Crystal & Space group & System & Theory & Remark & Result \\
\hline
Nb2Mo3S7Se3 & Cm & - & r2SCAN+D3(BJ) & - & volume 19 Å³/atom \\
BaCuGe3 & I4mm & - & GGA-PBEsol & - & energy of formation -0.4 eV/atom \\
AuIn & P63/mmc & Hg substituting for In, 1 in 16 & GGA-PBEsol & - & substitution energy 0.5 eV \\
Sc$_{5}$Fe & #12 & (100) face, slab thickness = 15.3 Å & vdW-DF-C09 & - & work function 2.4 eV \\
Ca4AuAg2In & R-3m & La substituting for Ca (14-fold site), 1 in 16 & r2SCAN meta-GGA & - & density of states within about 0.4 eV of the Fermi level 0.542 states/eV per atom \\
CoTeBr & Pmmn & neutral Te-on-Co antisite, 24-atom cell, from the pure elements & r2SCAN+rVV10 & doubtful & defect formation energy 1.4 eV \\
BaCaPdO3 & C2/c & - & DFT-LDA & doubtful: it includes the strain energy of another functional's geometry & energy of formation -2.2 eV/atom \\
Zr$_{2}$Ni$_{7}$ & #12 & (001) face, slab thickness = 17.9 Å & GGA-PBEsol & - & surface energy 2.5 J/m2 \\
Y$_{4}$SiSe$_{3}$ & #139 & (100) face, slab thickness = 5.7 Å & HSE06 hybrid DFT & - & theoretical band gap 0.0 eV \\
WTi$_{3}$O$_{8}$ & #71 & - & GGA-PBEsol & doubtful & energy of formation -2.8 eV/atom \\
Ca5Ga2Al & Fmmm & neutral Ca vacancy (8-fold site), 32-atom cell, from the pure elements & r2SCAN-L & doubtful: it includes the strain energy of another functional's geometry & defect formation energy 2.1 eV \\
TiNi$_{3}$Si$_{8}$ & #12 & antimony atom occupying a silicon lattice site ($\mathrm{Sb_{Si}}$) (site 2 of 4), substituted fraction x = 1/24 & r2SCAN meta-GGA & - & density of states within about 0.4 eV of the Fermi level 0.391 states/eV per atom \\
Ba$_{2}$TlPCl$_{2}$ & #187 & (11$\bar{2}$0) face, slab thickness = 8.9 Å & PBE0@PBE & - & ionization energy 3.6 eV \\
RuCoNi & #107 & - & PBEsol+DMFT & - & largest lasting moment of a d shell in the paramagnet 0.456 μB; largest instantaneous moment of a d shell 1.576 μB \\
Li3Hg2In3S8 & P-4 & - & HLE16 & - & theoretical band gap 2.4 eV \\
calcium orthosilicate & #15 & (001) face, slab thickness = 14.9 Å & HISS & doubtful: it includes the strain energy of another functional's geometry & surface energy 0.8 J/m2 \\
TaVMo$_{2}$O$_{11}$ & #160 & - & TASK & doubtful & hole mass (harmonic mean over directions) 2.729 m_e \\
Pd$_{4}$Au$_{5}$ & - & thin film exposing the (001) face, approximately 12 Å thick, {100} in cubic notation, with silver replacing the outermost gold & r2SCAN meta-GGA & - & density of states within about 0.2 eV of the Fermi level 0.589 states/eV per atom \\
Hf$_{2}$Zr$_{3}$C$_{2}$N$_{3}$ & #8 & - & r2SCAN meta-GGA & - & lattice constant a 5.651 Å; lattice constant b 3.263 Å; lattice constant c 13.46 Å \\
RbCrSnSe$_{4}$ & #6 & bismuth atom occupying a tin lattice site ($\mathrm{Bi_{Sn}}$), substituted fraction x = 1/4 & LC-ωPBE & doubtful & theoretical widest gap near the Fermi level 5.543 eV \\
CaMg$_{3}$Al$_{8}$ & #156 & gallium atom occupying an aluminum lattice site ($\mathrm{Ga_{Al}}$) (site 4 of 4), substituted fraction x = 1/24 & r2SCAN meta-GGA & - & lattice constant a 5.489 Å; lattice constant c 8.763 Å; mean distance from the doped site to its 12 nearest neighbours 2.953 Å; change in volume per atom -0.120 % \\
TaW3S7Se & Cm & - & DFT-LDA & - & density of states within about 0.4 eV of the Fermi level 0.268 states/eV per atom \\
Ti$_{4}$ZnN$_{2}$ & #63 & - & r2SCAN meta-GGA & - & lattice constant a 3.080 Å; lattice constant b 10.35 Å; lattice constant c 10.77 Å \\
WSTe & - & bismuth atom occupying a tellurium lattice site ($\mathrm{Bi_{Te}}$) in a sheet, substituted fraction x = 1/12 & r2SCAN meta-GGA & - & lattice constant a 3.351 Å; lattice constant b 5.810 Å; height between the outermost atoms 3.981 Å; mean distance from the doped site to its 3 nearest neighbours 2.892 Å; change in area per atom -0.323 % \\